DFT results

According to r2SCAN ΔSCF, an O atom (neighbours Zn at 1.94 Å (which has 4 O), Zn at 1.95 Å (5 O), Ga at 1.97 Å (5 O), In at 2.50 Å (4 O); 3.4 Å from the defect) at an O vacancy holding one H (charge -1; as H on metal; the missing O was bonded to 1 In, 1 Ga and 1 Zn; nearest metals Ga at 1.5 Å, In at 1.8 Å, Zn at 2.3 Å, In at 3.4 Å and Ga at 3.6 Å) in amorphous In-Ga-Zn-O (In:Ga:Zn = 1:4:1) (remark: not checked against measurements; a learned potential made the glass; metals trap two of the electrons, and in HSE06 such forms are almost never as stable as charge +1; without the cell's charged background, about 0.2 eV higher per unit of positive charge) has an O 1s XPS binding energy shift vs. the mean over O atoms in the defect-free film of -0.76 eV.
According to HSE06 ΔSCF on r2SCAN geometries, an O atom (neighbours Ga at 1.84 Å (which has 4 O), Zn at 1.87 Å (3 O), Zn at 1.90 Å (3 O); 3.25 Å from the defect) at an O vacancy with one H 2.5 Å away (charge -1; as H on metal; the missing O was bonded to 1 In and 2 Zn; the metals nearest to the vacant site are Zn at 1.2 Å, In at 1.9 Å, Zn at 2.8 Å, Ga at 3.1 Å and Ga at 3.4 Å) in low-density amorphous structure of InGaZnO4 at 5.24 grams per cubic centimetre (remark: not checked against measurements; a learned potential made the glass; metals trap two of the electrons, and in HSE06 such forms are almost never as stable as charge +1; without the cell's charged background, about 0.2 eV higher per unit of positive charge) has an O 1s XPS binding energy shift vs. the mean over O atoms in the defect-free film of 0.82 eV.
According to PBEsol ΔSCF on HSE06 geometries, an O atom (bonded to 1 Si at 1.66 Å and 2 Hf at 2.14 to 2.44 Å; 1.7 Å from the defect's centre; 0.4 Å into the amorphous HfO2 from the SiO2/HfO2 interface nearest the channel's upper face) at an O vacancy (charge 0; 0.1 Å into the amorphous HfO2 from the SiO2/HfO2 interface nearest the channel's upper face) in a stack of HfO2/SiO2 on Si(001) (remark: atoms' shifts narrowly missed their lab check; one small model of the interface; includes a wider rearrangement of the stack; atoms move off their sites; a final state kept from drawing electrons into an empty level; includes this model's interface dipole) has an O 1s core-level shift relative to the mean binding energy inside the defect-free amorphous SiO2 on the channel's upper face of -1.08 eV, an initial-state part of the O 1s CLS referenced to the defect-free amorphous SiO2 mean line on the channel's upper face of -0.12 eV and a final-state contribution to the O 1s core-level shift, referenced to the mean line in the defect-free amorphous SiO2 on the channel's upper face of -0.96 eV.
At the PBEsol ΔSCF on r2SCAN+rVV10 geometries level, an O atom (in C4H10GaO; bonded to C and Ga, and to Ga of the surface; accepting an H bond from O) of the adsorbed product of the step O-GaEt2* + N2O → O-GaEt(OEt)* + N2 (earlier: GaEt3 binds at O-H and loses Et as C2H6) on OH-covered β-Ga2O3(010) (terminal hydroxyl density 5.8 nm⁻², bridging hydroxyl density 5.8 nm⁻²) (coverage 0.73 × 10¹⁴ cm⁻²) (remark: not checked against measurements; the product may have lower forms) shows a ΔBE(O 1s) vs. O bonded to N in N2O(g) of -4.89 eV.